Simulation summary

Ru diffusion along the Σ5 (001) twist grain boundary in fcc Ir
functional: DFT-PBEsol
remark: the same calculation in r2SCAN missed its lab check
migration barrier of the pair of substitutional Ru and a vacancy on Ir sites (along [310]): 1.58 eV
migration barrier of the pair of substitutional Ru and a vacancy on Ir sites (along [-130]): 1.61 eV
migration barrier of the Ru interstitial or interstitialcy (along [310]): 1.08 eV
migration barrier of the Ru interstitial or interstitialcy (along [-130]): 1.08 eV